Formula	Space group	System	Functional	Result
HfSe2	-	free-standing 2D crystal	GGA-PBEsol	mean distance to the nearest neighbour 2.654 Å; height between the outermost atoms 3.139 Å; lattice constant a 3.707 Å; mean distance from the Se site to its 3 nearest neighbours 2.654 Å
Ga4TeSe3	P3m1	+2.4% biaxial strain in the (0001) plane, other dimensions held	PBE+D3(BJ)	mean distance to the nearest neighbour 2.506 Å; shortest distance from Ga to its first shell of neighbours 2.448 Å; longest distance from Ga to its first shell of neighbours 2.643 Å
CuAlPBr	-	free-standing 2D crystal, under an in-plane biaxial strain of -0.5%	GGA-PBE	mean distance to the nearest neighbour 2.357 Å; height between the outermost atoms 3.708 Å; shortest distance from Al to its first shell of neighbours 2.221 Å; longest distance from Al to its first shell of neighbours 2.221 Å
ScB5N6	P3m1	in the AlB5N6 lattice	PBE+D3(BJ)	mean distance to the nearest neighbour 1.545 Å; mean distance from the Sc site to its 3 nearest neighbours 1.903 Å
HfTi4Nb2N7	R3m	on the lattice of HfTi4V2N7	GGA-PBE	mean distance to the nearest neighbour 2.113 Å; mean distance from the Nb site to its 6 nearest neighbours 2.169 Å
Pb2BiNbO6	P4/mmm	in the Ba2BiNbO6 lattice	GGA-PBEsol	mean distance to the nearest neighbour 2.249 Å; mean distance from the Pb site to its 12 nearest neighbours 3.027 Å
BiAlSb2Te6	R3m	+2.4% biaxial strain in the (0001) plane, other dimensions held	r²SCAN+D3(BJ)	mean distance to the nearest neighbour 2.996 Å; shortest distance from Al to its first shell of neighbours 2.807 Å; longest distance from Al to its first shell of neighbours 3.040 Å
HfTi3O8	C2/m	+1.2% shear deformation between [001] and [010]	r²SCAN	mean distance to the nearest neighbour 1.964 Å; shortest distance from Hf to its first shell of neighbours 2.054 Å; longest distance from Hf to its first shell of neighbours 2.063 Å